Simulation summary

Compound  Space group  System  Theory  Remark  Result
CaPtSe6  P-1  -  PBEsol  -  density 5.414 g/cm³; mean distance to the nearest neighbour 2.470 Å; lattice constant a 5.307 Å; lattice constant b 5.652 Å; lattice constant c 7.380 Å; mean distance from the Ca site to its 8 nearest neighbours 3.078 Å
hexagonal calcium selenide (CaSe)  P6<sub>3</sub>/mmc, #194  -  PBEsol  -  volume 25.6 Å³ per atom
rhombohedral scandium yttrium sulfide (ScYS<sub>3</sub>)  R3c, #161  -  BLYP  -  formation energy -2.23 eV per atom
tetragonal V-Nb-Mn compound VNb<sub>2</sub>Mn<sub>3</sub>  P4/mmm, #123  -  PET-OMat-S (machine-learned potential)  -  bulk modulus 208 GPa
tetragonal calcium copper magnesium silicide (CaCuMgSi<sub>2</sub>)  I-4m2, #119  on the lattice of CaAgMgSi2  PET-MAD-S 1.6 (machine-learned potential)  -  lowest optical phonon at the zone centre (negative if imaginary) 90.85 cm⁻¹
NaSc2BiO6  R3  at 16 GPa  r²SCAN  without LO-TO splitting  highest zone-center phonon 720 cm⁻¹
Y3MgPt4Sb4  P-43m  -  HSE06  doubtful: it includes the strain energy of another functional's geometry  formation energy -1.28 eV per atom
hexagonal scandium yttrium gallium nitride (Sc<sub>3</sub>Y<sub>2</sub>GaN<sub>6</sub>)  P-6m2, #187  -  r²SCAN+D3(BJ)  -  electron effective mass 0.54 electron masses
tetragonal francium scandium oxide (FrScO<sub>2</sub>)  I-42d, #122  -  PBEsol  -  lowest optical phonon at the zone centre (negative if imaginary) 37.49 cm⁻¹; mean electronic relative permittivity 3.770; long-wavelength refractive index (mean over directions) 1.942; birefringence (extraordinary less ordinary index) -0.028
rhombohedral Sn<sub>2</sub>SeS<sub>3</sub>  R-3m, #166  +2.4% biaxial strain in the (0001) plane, other dimensions held  HSE06  -  theoretical smallest direct gap 1.577 eV
rhombohedral lead magnesium sulfide (PbMgS<sub>2</sub>)  R-3m, #166  -  PBEsol  -  lowest optical phonon at the zone centre (negative if imaginary) 84.54 cm⁻¹
Na3Mg2BiO6  C2/m  -  PBEsol  -  bulk modulus 93 GPa
tetragonal cesium rubidium calcium bromide (CsRbCaBr<sub>4</sub>)  I4mm, #107  -  r²SCANh  -  theoretical band gap 5.51 eV
tetragonal calcium nickel boride (CaNi<sub>3</sub>B)  P4mm, #99  -  optPBE-vdW  -  density of states within about 0.2 eV of the Fermi level 0.511 states/eV per atom
cubic scandium nitride (Sc<sub>4</sub>N<sub>3</sub>)  Pm-3m, #221  -  LAK  -  volume 13.4 Å³ per atom
orthorhombic In<sub>5</sub>P<sub>3</sub>SO<sub>2</sub>  Pmm2, #25  -  LDA  -  formation energy -0.57 eV per atom
tetragonal Ti-Ru-Pd compound Ti<sub>4</sub>RuPd  P4/mmm, #123  -  LDA  -  volume 14.7 Å³ per atom
CsLiPtF6  P312  -  PET-OMAD-S (machine-learned potential)  without LO-TO splitting  highest zone-center phonon 574 cm⁻¹
orthorhombic barium strontium cadmium arsenide (BaSrCdAs<sub>2</sub>)  Cmc2<sub>1</sub>, #36  -3% biaxial strain in the (001) plane  HSE06  -  longest distance from Sr to its first shell of neighbours 3.621 Å; strain normal to the (001) plane 3.170 %
orthorhombic Co-Mo compound CoMo<sub>3</sub>  Immm, #71  -0.5% uniaxial strain along [001]  PBEsol+DMFT  -  largest lasting moment of a d shell in the paramagnet 0.837 μB; largest instantaneous moment of a d shell 1.760 μB; mass enhancement of the quasiparticles 1.902
tetragonal Y-Hg-Ga compound Y<sub>3</sub>Hg<sub>2</sub>Ga  P4/mmm, #123  on the lattice of Y3Au2Ga  r²SCAN  -  mean distance to the nearest neighbour 3.087 Å; mean distance from the Hg site to its 8 nearest neighbours 3.131 Å
Ba2LaTaO6  C2/m  -  HSE06  -  theoretical band gap 5.09 eV
orthorhombic strontium zinc copper oxide (Sr<sub>3</sub>ZnCuO<sub>5</sub>)  Imm2, #44  -  PBEsol  -  density of states within about 0.4 eV of the Fermi level 0.078 states/eV per atom; shear modulus (Hill average) 58.26 GPa; Young's modulus (Hill average) 148.3 GPa; highest zone-centre vibration of the computed cell 534.9 cm⁻¹; Poisson's ratio (Hill average) 0.273; longitudinal speed of sound in a polycrystal 5.759 km/s
GaBP2  R3m  +3% uniaxial strain along [1-100]  rev-vdW-DF2  -  volume 16.3 Å³ per atom